At the PBE level, A15 trichromium silicide (remark: doubtful: it includes the strain energy of another functional's geometry) shows a ΔHf of -0.3 eV per atom. In experiments on Cr3Si (Pm-3n), the formation enthalpy is -30 kcal/mol, or -0.325 eV/atom (298 K).
At the r2SCAN level, Ta4TiN5 (P-6m2) shows a ΔHf of -1.4 eV per atom.
According to RPBE+D3, In4As3Sb (Cm) (remark: doubtful: it includes the strain energy of another functional's geometry) has a ΔHf of -0.2 eV per atom.
According to WC, InGaAsSb (P3m1) (remark: doubtful: it includes the strain energy of another functional's geometry) has a ΔHf of -0.1 eV per atom.
According to PBEsol, In5GaNAs5 (Cm) has a ΔHf of -0.1 eV per atom.
According to PBE, CuGaSi (P-43m) has a ΔHf of 0.1 eV per atom.
At the SevenNet-l3i5 (machine-learned potential) level, LuNi4P2 (P42/mnm) shows a ΔHf of -0.9 eV per atom.
According to LAK, HfWCN (P3m1) (remark: doubtful: it includes the strain energy of another functional's geometry) has a ΔHf of -0.7 eV per atom.
At the PBEsol level, ZrMoCS (P3m1) (P3m1 order with 50% unlike pairs) shows a ΔHf of -0.9 eV per atom.
According to PET-OMat-S (machine-learned potential), KLi2CuS2 (P-6m2) has a ΔHf of -0.5 eV per atom.
At the PET-OMat-S (machine-learned potential) level, Pd5NiTe6 (P-3m1) shows a ΔHf of -0.3 eV per atom.
At the MACE-MPA-0 (machine-learned potential) level, cesium thallium trichloride (Fm-3m) shows a ΔHf of -1.4 eV per atom.
According to vdW-DF-cx, rutile titanium dioxide has a ΔHf of -3.3 eV per atom. In experiments on TiO2 (P42/mnm), the formation enthalpy is -225.7 kcal/mol (rutile).
According to PET-OMat-S (machine-learned potential), GaBAsSb (R3m) has a ΔHf of 0.2 eV per atom.
According to SevenNet-l3i5 (machine-learned potential), CoAuNi2Si4 (Pm) has a ΔHf of -0.3 eV per atom.
According to PBE, Mg5S3Se2 (R3m) has a ΔHf of -1.3 eV per atom.